Computed values

Within PET-MAD, in a cluster expansion on structures that the potential relaxed and DFT didn't, Bi2Mg2Te5 [P-3m1] (pair: Bi Mg) (remark: or higher, for two elements that lie mostly apart) is found to have a T for full site disorder (MLIP-based CE) of 4000 K.